Computed values

According to rev-vdW-DF2, an ordered monolayer of the thiol C6HF5S (R-SH → RS* + H*, R = pentafluorophenyl, H* on a surface anion) on bare monoclinic WO3(001) (1.84 molecules per nm², 1 per cell) (remark: this kind of calculation missed its lab check; such changes were mostly too negative; protons moved, so the layer isn't quite the equation's product) has a change in work function on coating (the step in the vacuum level, with no band bending) of -0.43 eV. According to r2SCAN ΔSCF on r2SCAN+rVV10 geometries, a surface Ti atom (bonded to 6 O; 1.5 Å below the adsorbate-free surface's top heavy atom) beside intact adsorbed HfI4 on hydroxylated anatase TiO2 (001) facet with 4.7 singly coordinated OH groups per nm² (coverage 0.78 per nm²) (remark: its lab check passed, but had no case like this; the real surface's full reconstruction is left out; less sure for a transition metal in a compound) has an initial-state part of the Ti 2p3/2 shift (relative to the substrate's own line) of 0.37 eV. At the CCSD(T)//ωB97X-D3(BJ) level, the gas-phase dissociative ionization e⁻ + NbCl5(AsH3) → NbCl4(AsH3) + Cl⁺ + 2 e⁻ (remark: not checked against measurements) shows a thermochemical threshold energy at 0 K of 15.82 eV. According to rev-vdW-DF2//r2SCAN+rVV10, the reaction Zr(CO)* + 4 F* → ZrF4(CO)(g) at the added Zr atom (originally bonded to 6 F) on β-ZrF4(100) with one ZrF4 adunit (1.54 nm² cell) (remark: not checked against measurements) has a desorption energy of the etch product of 1.49 eV. According to r2SCAN on HSE06 geometries, the La_{Zr} defect in zircon (ZrSiO4) (charge 0, spin 1/2, about C1 symmetry, nucleus: O with 1 Si at 1.59 Å, 1 Zr at 2.13 Å and 1 La at 2.46 Å, 2.43 Å from the atom with the most spin) (remark: the defect's images may have set the spin's place; in a test radical the isotropic part was over 25% off the all-electron value) has an isotropic ¹⁷O hyperfine coupling a of -10.3 MHz and an axial ¹⁷O hyperfine coupling b (A∥ = a + 2b) of -18.0 MHz. At the DFT (r2SCAN) level, the B_{i} defect in hexagonal VSi2 (P6222) (most stable site, B next to 4 Si and 4 V, B taken from α-rhombohedral B) (remark: not checked against measurements) shows a solution energy (without zero-point energy) of 1.32 eV. At the HSE06 on r2SCAN geometries level, a Zn atom (bonded to 4 O; to 5 O without the defect; 2.04 Å from the defect) at an O vacancy (charge 0; the missing O was bonded to 1 In and 3 Zn; nearest metals In at 1.4 Å, Zn at 1.9 Å, Zn at 2.0 Å, Zn at 2.2 Å and Zn at 3.2 Å) in amorphous In-Ga-Zn oxide (In:Ga:Zn = 2:1:3) (remark: such values missed their lab check; a learned potential made the glass) shows a quadrupole coupling C_Q of ⁶⁷Zn of 22.3 MHz. According to LAK on r2SCAN geometries, a Ga atom (bonded to 4 O at 1.82 to 1.87 Å) in amorphous Ga-Zn oxide (Ga:Zn = 1:2) (defect-free, quenched sample 3) (remark: such values missed their lab check; a learned potential made the glass; the sign means little, as η is near 1) has a quadrupole coupling C_Q of ⁷¹Ga of -17.6 MHz. At the PBE0-D3(BJ)/SMD//B3LYP-D4 level, the hydrolysis of the Si–H bond of the silicon cluster model SiH(SiH3)2-H in water (6 further explicit waters, in pure water, associative path) (remark: this method missed its lab check) shows a Gibbs energy of the reactant complex relative to the separated reactants (25 °C) of 24.1 kJ/mol, a Gibbs energy of the intermediate relative to the separated reactants (adduct, 25 °C) of 95.9 kJ/mol, a Gibbs energy of the second transition state relative to the separated reactants (Si-H breaks and 2 H transfers, 25 °C) of 99.5 kJ/mol and a Gibbs energy of the product complex relative to the separated reactants (25 °C) of -19.1 kJ/mol. According to rev-vdW-DF2, SiHN(CH3)2* dissociation to N(CH3)2* and SiH* on the mixed Ni/Si termination of NiSi(010) (b < a < c setting) (remark: this method missed its lab check) has an activation barrier from the adsorbed reactant of 0.31 eV. According to DFT (r2SCAN), an In atom (bonded to 5 O; 3.95 Å from the defect) at an O vacancy (charge +2; the missing O was bonded to 2 Ga and 1 Zn; nearest metals Ga at 1.8 Å, Zn at 1.9 Å, Ga at 2.7 Å, Ga at 2.7 Å and Ga at 3.4 Å) in amorphous In-Ga-Zn oxide (In:Ga:Zn = 2:1:1) (remark: such values missed their lab check, which had only other elements; a learned potential made the glass) has a quadrupole coupling C_Q of ¹¹⁵In of -309 MHz and a field-gradient asymmetry η of 0.86. According to DD-r2SCAN + one-dimensional multiphonon theory with HSE06 coupling, S_{N}–Mn_{Ga} in GaN (net spin 4 μB at charge +1 and 5 μB at charge 0, in a metastable form at charge +1) (remark: the carrier changes its orbital on the way; other routes probably dominate; such values missed their lab check badly, and real capture can be far faster) has a direct multiphonon capture cross-section at 300 K (electron capture at charge +1) of 1.5e-21 cm². At the optB88-vdW//rev-vdW-DF2 level, Ir(CH2CHCH2)(CO)3* → Ir(CH2CHCH)(CO)3* + H* on Ir(111) precovered with 5.6 NH/nm² (1.61 nm² cell) (remark: the same calculation in rev-vdW-DF2 missed its lab check on clean surfaces' barriers; the layer has a lower arrangement that the search missed; the barrier may be far too high, as the path may not begin at the reactant's lowest pose; the layer rearranges into a higher form than its reference, and a lower one may exist; the search may have missed a lower arrangement of the layer) shows an energy of the transition state relative to the gas-phase reactant of -1.92 eV. At the DFT (r2SCAN) level, S on O's site next to Y on Hf's site in monoclinic HfO2 (P21/c) (charge +1, on the O site with 3 Hf at 2.04 to 2.14 Å) (remark: such values missed their lab check) shows an initial-state O 1s binding-energy shift from the perfect crystal (one atom 5.5 Å from the defect's centre) of 0.33 eV. According to r2SCAN+rVV10 on r2SCAN geometries, Ru interstitial in a-GeO2 (charge +3, Fermi level at mid-gap, mean over cells' lowest sites) (remark: not checked against measurements; a learned potential made the glass) has a solution energy (against bulk Ru) of 3.84 eV and a solution energy (against a free Ru atom) of -2.83 eV. According to HSE06 on r2SCAN+rVV10 geometries, a free-standing (110) film of 6 cation layers cut from tetragonal (P42/nmc) Hf0.5Zr0.5O2 (indexed on a 3.6 × 3.6 × 5.2 Å cell, Hf and Zr in alternate planes, with 1 H2O taken up on each face per 26 Å² cell) (remark: the same calculation in r2SCAN+rVV10 missed its lab check; the bare film is only metastable; it may have no barrier to the lower form; only metastable) has an energy change from the bare film (per H2O taken up, negative if favorable) of -1.741 eV. At the r2SCAN+rVV10 level, the reaction N-GaEt2* + NH3 + NH3 → N-GaEt(NH2)* + C2H6 + NH3 (co-reactant's ligand exchange; following N-H* + GaEt3 → N-GaEt2* + C2H6; the grafted Ga is bonded to one N and one NH2 of the surface) on β-Si3N4(0001) with respective NH2 and NH surface densities of 6.0 and 6.0 nm⁻² (1.50 nm² cell) (remark: other bonds change too) shows a zero-point correction to the reaction energy (from the separated reactants to the separated products) of 0.06 eV. According to optB88-vdW//rev-vdW-DF2, Rh(hfac)(CO)2 adsorbed on Rh(211) precovered with 11.2 B per nm² (1.78 nm² cell, hfac: hexafluoroacetylacetonate) (remark: the same calculation in rev-vdW-DF2 missed its lab check on clean surfaces; it binds differently on the clean surface) has a change in adsorption energy from the clean surface (positive if weaker) of 0.67 eV. According to hybrid DFT (HSE06), oxygen vacancy (V_O) in the vicinity of the GeO2/Ge(111) interface (3.6 Å into the amorphous GeO2 from interface 1, at a site bonded to 2 Ge) (remark: one site in one model; one charge is only metastable; this method missed its lab check; includes rebonding) has a mass-weighted displacement ΔQ between the charge states (0/-2) of 18.0 amu^½ Å. At the r2SCAN + Kubo-Greenwood on PBEsol geometries level, randomly placed Ta atoms on Al sites in NiAl (Pm-3m) (6.1 per 100 lattice sites, or 12% of the Al sites, begun with parallel moments, atoms at rest, averaged over directions, two spin channels in parallel) (remark: spin mixing could raise it; this functional tends to overestimate metals' moments) shows a residual resistivity of 63.4 μΩ cm and a residual resistivity per defect concentration of 10 μΩ cm per % of sites. According to a mean-field microkinetic model on rev-vdW-DF2 (worse than guessing on published processes), thermal ALD of TiSi on Si-terminated TiSi(210) (axes b < c < a) from Ti(CH3)2Cp2, then SiH2Cl2 (doses: 10 Pa for 2 s then 100 Pa for 10 s, with 5 s purges) (remark: this model missed its lab check; growth from the precursor alone may be false; the model has no sink for the precursor's carbon, so any that stays limits growth; some by-products' volatility is assumed; no growth of TiSi, with solid SiC favoured; that may be false, as this functional puts deposition too far uphill) has a net Si growth per cycle (100 °C) of 0.00 atoms/nm², a net Ti growth per cycle (100 °C) of 0.00 atoms/nm², a net Si growth per cycle (200 °C) of 0.00 atoms/nm², a net Ti growth per cycle (200 °C) of 0.00 atoms/nm², a net Si growth per cycle (400 °C) of 0.00 atoms/nm² and a net Ti growth per cycle (400 °C) of 0.00 atoms/nm². According to DFT (r2SCAN), a Ga atom (bonded to 4 O; 2.77 Å from the defect) at an O vacancy holding two H (charge +2; as one H on metal and a hydroxyl; the missing O was bonded to 2 Ga and 1 Zn; nearest metals Ga at 1.8 Å, Ga at 1.9 Å, Zn at 2.6 Å, Ga at 2.9 Å and Ga at 3.7 Å) in amorphous indium gallium zinc oxide with an atomic ratio of In:Ga:Zn = 1:4:1 (remark: such values missed their lab check; a learned potential made the glass) has a quadrupole coupling C_Q of ⁷¹Ga of -18.2 MHz and a field-gradient asymmetry η of 0.19. According to HSE06-D3(BJ)//r2SCAN+rVV10, the reaction Zr-O-H* + SiH3(NiPr2) → Zr-O-SiH3* + HNiPr2 (next cycle's ligand exchange; following O-H* + ZrCl4 → O-ZrCl3* + HCl and then O-ZrCl3* + H2O → O-ZrCl2(OH)* + HCl and then O-ZrCl2(OH)* + H2O → O-ZrCl(OH)2* + HCl and then O-ZrCl(OH)2* + H2O → O-Zr(OH)3* + HCl; the grafted Zr is bonded to one O and one OH of the surface) on α-cristobalite SiO2(101) with 4.9 single silanols per nm² (1.63 nm² cell) has a theoretical gap of the thin slab with its surface states (before the step) of 7.47 eV, a highest occupied level of the slab (before the step, relative to vacuum) of -8.60 eV, a lowest unoccupied level of the slab (before the step, relative to vacuum) of -1.13 eV, a theoretical gap of the thin slab with its surface states (after the step, with any gaseous product gone) of 7.03 eV, a highest occupied level of the slab (after the step, with any gaseous product gone, relative to vacuum) of -8.21 eV and a lowest unoccupied level of the slab (after the step, with any gaseous product gone, relative to vacuum) of -1.18 eV. At the DFT (PBEsol) level, the band of the C-C stretch of CH3 bonded to C (mixed with the rock of CH3 bonded to C; the higher in wavenumber of 2 such; one mode per cell) at the reacting site after the step AlMe2(OiPr) → AlMe(OiPr)* + Me* on bare ruthenium (0001) substrate (1.0 nm² cell) (remark: not checked against measurements; the product may have lower forms) shows an infrared intensity (per cell, field normal to the surface) of 0.0 km/mol.